Computed values

Calculations on Ti₃Re₂Al in P4/mmm with r2SCAN meta-GGA yield a density of 9.76 g/cm³, an energy above competing phases of 6 meV/atom, a cohesive energy of 5.97 eV/atom and a states at Fermi level of 0.63 per eV per atom.
Calculations on Zr₂NbAlB₈ in P6/mmm with r2SCAN meta-GGA yield a net moment of 0.00 μB per atom.
With HSE06 hybrid DFT, we obtain for Ba₃CoO₅ in I4/mcm (remark: the magnetic order is undecided) a net moment of 0.00 μB per atom.
With r2SCAN meta-GGA, we obtain for YCu₄Zn₈ in I4/mmm a volume of 14.2 Å³ per atom.